First-principles data

monoclinic CuBTeSe (space group Cc) was studied in DD-r2SCANH with spin-orbit coupling, where its offset of the lowest direct gap above the band gap computed with DD-r²SCANH equals 0.00 eV.
orthorhombic K₂Te₃ (space group Pnma) was studied in strained cells' levels (r2SCAN, without spin-orbit coupling), where its DP constant for holes equals 0.9 eV.
Within r2SCAN, tetragonal Ba₄Nb₃O₁₀ (space group I4/mmm) is found to have a line resistivity at 8 nm linewidth and 300 K (square cross-section, r2SCAN with any spin-orbit coupling correction) of 23.0 μΩ-cm, a Drude relaxation time at room temperature of 20.0 fs, a phonon-limited resistivity at 77 K from the Ziman formula (r2SCAN, including any spin-orbit correction) of 1.37 μΩ-cm, a r2SCAN plasma frequency of 3.48 eV, a r2SCAN phonon-limited temperature coefficient of resistivity α at room temperature with any correction for spin-orbit coupling of 0.476 % per K and a ratio of worst-direction to best-direction resistivity in r2SCAN, after any SOC correction of 7.90.
The (411) surface of Ca2Al2O5 (space group Ima2) was studied in r2SCAN (remark: may be polar), where its surface energy γ equals 1.66 J/m^2.
monoclinic Mg₂Sn₂As₃P (space group C2) was studied in G0W0 from r2SCAN (with r2SCAN's spin-orbit coupling added), where its computed lowest direct G₀W₀ quasiparticle gap including SOC equals 1.62 eV and its computed difference between the direct and fundamental band gaps (G0W0+SOC) equals 0.00 eV.
Within r2SCAN+U, AgCrO4 (space group P-1) is found to have an E_f of -1.14 eV per atom.
tetragonal Gd₃Cu₄P₄O₂ (space group I4/mmm) was studied in Boltzmann equation in r2SCAN+U (remark: without scattering by electrons or spins; metallic, and in good metals electrons carry most of the heat; the lattice part leaves out scattering by electrons, so may be too high), where its κ_lat anisotropy ratio (max/min) at room temperature from BTE calculations using r2SCAN with a Hubbard U correction equals 4.64, its κ_lat along the lowest-conductivity axis (T = 300 K, BTE, r²SCAN+U) equals 1.39 W/m-K and its average lattice thermal conductivity at room temperature (r2SCAN+U) equals 4.77 W/m-K.
Within r2SCAN+rVV10, tetragonal Ga₄SnSb₂Te (space group I-42m) is found to have an E_f of -0.19 eV per atom.
The (100) surface of Pd8Te (space group I4/mmm) was studied in r2SCAN, where its surface energy γ equals 1.35 J/m^2.
Within r2SCAN, a tetragonal Zn₃BeTe₄(102) slab (space group I-42m) is found to have an ionization potential (IP) of 5.46 eV.
rhombohedral Tl₃SbS₃ (space group R3m) was studied in r2SCAN+rVV10, where its V/N equals 27.6 A^3/atom.
Ba2BiInSe5 (space group Cmc21) was studied in r2SCAN, where its max. principal κ_L (300 K, BTE, r2SCAN) equals 1.81 W/m-K.
rhombohedral Cu₂Ni₃Se₈ (space group R-3m) was studied in Meep, on r2SCAN, where its polarization extinction ratio (PER) of the wire grid at 193 nm equals 30.6 dB and its wire grid polarizer transmission (193 nm) equals 29 %.
HgCd4Te5 (space group R3m) (temperature: 600, bands: hse06, carriers: holes, doping: 19) was studied in strained cells' stresses (r2SCAN+rVV10), where its longitudinal modulus used as AMSET input equals 61 GPa.
monoclinic LiCrP₂O₇ (space group C2) (temperature: 300) was studied in HSE06 (remark: without scattering by spins), where its lattice contribution to the thermal conductivity at room temperature, maximum over all directions (Boltzmann transport, HSE06) equals 5.54 W/m-K, its isotropic average of κ_l at room temperature in the absence of isotopic disorder (HSE06 Boltzmann transport calculation) equals 4.23 W/m-K, its BTE-calculated a-axis lattice thermal conductivity κ_L at room temperature at the HSE06 level equals 4.52 W/m-K, its bb component of the lattice thermal conductivity tensor at room temperature (BTE with HSE06 force constants) equals 2.98 W/m-K and its phonon thermal conductivity along c at room temperature from Boltzmann transport calculations with the HSE06 hybrid functional equals 5.41 W/m-K.
Within r2SCAN, with independent particles, orthorhombic HfZr₂Cu (space group Cmcm) is found to have a film extinction coefficient at 365 nm of 2.78 and an index of refraction of the film at 365 nm of 1.90.